Computed values

| Formula | Symmetry | Method | Remark | Enthalpy of mixing ΔH_mix from the Cm end members Cd6S5Se and Cd6Te5Se [meV atom⁻¹] |
|---|---|---|---|---|
| Cd6Te4SSe | Cm | DFT (LDA) | doubtful: it includes the strain energy of another functional's geometry | 9.753 |
| Cd6TeS4Se | Cm | DFT-PBEsol | - | 17.91 |